Crystal, Space group, Case, Theory, Result
K2NiF4-type Sr₂ZrO₄, -, -, hybrid DFT (HSE06), calculated least direct gap 4.95 eV
tetragonal TaZn₂Al, P4/mmm, -, derived from VASP (r²SCAN) and from the RPA on formation and cohesion (on r²SCAN's orbitals), disagreement between the RPA's formation energy and the functional's 0.021 eV per atom
orthorhombic Hf₃SiC(001) surface, Cmcm, -, DFT (r2SCAN), surface energy 2.38 J/m²
orthorhombic Ta₃Nb₂B₆, Cmmm, -, DFT (r2SCAN), density 11.20 g/cm³; energy above competing phases 11 meV/atom; cohesive energy 7.53 eV/atom; states at Fermi level 0.24 per eV per atom
T2-MgAl2C2, P-3m1, -, AFQMC on cohesion (against r²SCAN), correction by AFQMC to the cohesive energy -0.05 eV per atom
hexagonal LaPt₄B, P6/mmm, -, DFT (r2SCAN), energy of formation -0.89 eV per atom
orthorhombic ordered Sc₃.₅In₁.₅N, Cmmm, -, DFT (r2SCAN), calculated band gap 0.00 eV
KCu4Se3, P4/mmm, -, the RPA on formation and cohesion (on r²SCAN's orbitals), formation energy by the RPA -0.48 eV per atom
cubic ordered Ta₀.₅Nb₀.₅Tc(331) surface, Fm3̄m, -, DFT (r2SCAN), work function 4.17 eV
tetragonal Pt₅AgSi, P4/mmm, -, DFT (r2SCAN), density 16.87 g/cm³; energy above competing phases 52 meV/atom; cohesive energy 5.45 eV/atom; states at Fermi level 0.73 per eV per atom
monoclinic Mg₂Ge₂As₃P, C2, -, G₀W₀@r²SCAN (with r²SCAN's spin-orbit coupling added), calculated excess of the least direct gap over the band gap by G0W0 with spin-orbit coupling 0.00 eV
trigonal Bi₄SnTe₇(101̄3) surface, P3̄m1, -, r²SCAN+rVV10, surface energy 0.44 J/m²
cubic Ag₄(SO₄)Te, P2₁3, -, AMSET (on r²SCAN's bands), mobility of electrons in the cell 51.5 cm²/(V s); mobility of holes in the cell 1.6 cm²/(V s)
orthorhombic FeOBr, Pmmn, -, r²SCAN+U+rVV10, volume 18.0 Å³ per atom
monoclinic CrReOF₅·4H₂O, P2₁, -, r²SCAN+U+rVV10, shear modulus 28 GPa; Young's modulus 69 GPa
normal spinel CoGa₂O₄, -, start: r²SCAN, DFT (r²SCAN), band gap of the r2SCAN run from which G0W0 starts 1.68 eV